Calculated properties

| Compound | System | Method | Remark | log10 of the uptake rate ratio of Mo(110) to SiO₂ at 250 °C | log10 of the uptake rate ratio of Mo(110) to SiO₂ at 400 °C | log10 of the uptake rate ratio of Mo(110) to SiO₂ at 550 °C |
|---|---|---|---|---|---|---|
| bare Mo(110) versus amorphous SiO2 with 4.1 OH per nm² | initial uptake of MoCl5 after the inhibitor 1-hexyne (100 Pa; a full layer wherever it stays), precursor at 10 Pa | transition-state theory on r2SCAN+rVV10 (no better than guessing on published processes) | this method missed its lab check on sticking probabilities; first steps on ideal surfaces, not a film's selectivity; one patch of a glass that a learned potential made; the slab has a lower form; this approach missed its lab check on selectivity; uptake on Mo(110) may be too low; uptake on SiO2 may be too low | -24.8 | -19.4 | -16.0 |